Calculated properties

| crystal | symmetry | theory | result |
|---|---|---|---|
| CaNiCuGa2 | I-4m2 | DFT (r2SCAN) | mean Bader charge (Ca) 1.42 e; mean Bader charge (Ni) -0.51 e; mean Bader charge (Cu) -0.40 e; mean Bader charge (Ga) -0.26 e |
| Pd6Zn2Si | P-62m | DFT (r2SCAN) | bulk modulus 163 GPa |